monoclinic ZrO$_{2}$, $\mathrm{Ru_{Zr}}$ center, charge -3, spin 1/2, about C1 symmetry, nucleus: Zr with 7 O at 2.01 to 2.30 Å and 1 Ru at 2.79 Å, 2.79 Å from the atom with the most spin | PBEsol on HSE06 geometries (remark: not checked against measurements; this charge is never the stable one) | quadrupole interaction constant eQV_zz/h for zirconium-91 -17.0 MHz
hafnium zirconium oxide (HfZrO$_{4}$) in Pc, ($\mathrm{Al_{Hf}}$–$\mathrm{W_{Hf}}$) defect complex, polar orthorhombic phase, Hf and Zr in alternate (001) planes, charge -1, spin 1, about C1 symmetry, nucleus: Zr with 7 O at 2.09 to 2.29 Å, 3.38 Å from the atom with the most spin | HSE06 (remark: not checked against measurements) | quadrupole interaction constant eQV_zz/h for zirconium-91 30.9 MHz | η$_{Q}$ 0.47
ZrSiO$_{4}$ in I4$_{1}$/amd, ($\mathrm{La_{Zr}}$–$\mathrm{H_{i}}$) defect complex, charge +1, spin 1/2, about C1 symmetry, nucleus: Zr with 8 O at 2.06 to 2.30 Å, 2.22 Å from the atom with the most spin | r2SCAN on HSE06 geometries (remark: this charge is never the stable one) | quadrupole interaction constant eQV_zz/h for zirconium-91 -21.6 MHz | spin density integrated over the atom's Voronoi cell -0.011 electrons